crystal	space group	theory	sizes of spin moments (with spin-orbit coupling, Re) [μB]
Cl4 Re1 Tl1	P-1	r²SCAN+rVV10	0.67